- Ag5 Se1 in P-62m: vdW-DF2 density of electronic states g(E) within roughly 0.2 eV on either side of the Fermi level 0.235 states/eV per atom
- Au1 Ni2 W1 in P4/mmm: r2SCAN+rVV10 density of electronic states g(E) within roughly 0.2 eV on either side of the Fermi level 0.571 states/eV per atom, average band velocity magnitude at EF 4.530 10⁵ m/s, direction-averaged Drude plasma frequency 5.956 eV, basal-plane Drude plasma energy ħω_p 6.212 eV, Drude plasma energy ħω_p along the c axis 5.407 eV, ρ × λ (directional average) 8.486 10⁻¹⁶ Ω m²
- Cu3 Pt2 in C2/m: AM05 density of electronic states g(E) within roughly 0.2 eV on either side of the Fermi level 0.546 states/eV per atom
- In3AlP3N in Pmm2: DFT-r2SCAN density of electronic states g(E) within roughly 0.2 eV on either side of the Fermi level 0.023 states/eV per atom
- TaW2NbP4 in P-6m2: r2SCAN+SOC density of electronic states g(E) within roughly 0.2 eV on either side of the Fermi level 0.425 states/eV per atom
- HfZr2 in P6/mmm, -1.5% biaxial strain in the (0001) plane: DFT-PBEsol density of electronic states g(E) within roughly 0.2 eV on either side of the Fermi level 0.721 states/eV per atom, average band velocity magnitude at EF 4.144 10⁵ m/s, strain energy per atom 7.518 meV/atom, average in-plane stress (σxx + σyy)/2 (tensile > 0) -3.826 GPa
- YSc2InN in P4/mmm, +0.75% uniaxial strain along [110]: DFT-HSE06 density of electronic states g(E) within roughly 0.2 eV on either side of the Fermi level 0.404 states/eV per atom, strain energy per atom 0.757 meV/atom, axial stress under uniaxial loading (tensile positive) 1.659 GPa
- La2Cu2GeSi in P4mm: vdW-DF2 density of electronic states g(E) within roughly 0.2 eV on either side of the Fermi level 0.524 states/eV per atom
- PdPt5Ag2 in Immm, +0.8% uniaxial strain along [001]: DFT (LDA) density of electronic states g(E) within roughly 0.2 eV on either side of the Fermi level 0.982 states/eV per atom
- Pd2 Si2 Ta1 Ti1 in Amm2, using the TiTaNi2Si2 cell parameters: HISS+SOC density of electronic states g(E) within roughly 0.2 eV on either side of the Fermi level 0.384 states/eV per atom
- CrB-type ScSi, -2% uniaxial strain parallel to [010]: DFT-r2SCAN density of electronic states g(E) within roughly 0.2 eV on either side of the Fermi level 0.480 states/eV per atom, average band velocity magnitude at EF 4.645 10⁵ m/s, strain energy per atom 5.622 meV/atom, axial stress under uniaxial loading (tensile positive) -5.095 GPa
- C15 ZrCo2 in Fd-3m, +0.8% uniaxial strain parallel to [001]: DFT-r2SCAN density of electronic states g(E) within roughly 0.2 eV on either side of the Fermi level 1.216 states/eV per atom, direction-averaged Drude plasma frequency 3.886 eV, basal-plane Drude plasma energy ħω_p 3.876 eV, Drude plasma energy ħω_p along the c axis 3.907 eV, ρ × λ (directional average) 8.381 10⁻¹⁶ Ω m², ρλ figure of merit for basal-plane transport 8.468 10⁻¹⁶ Ω m²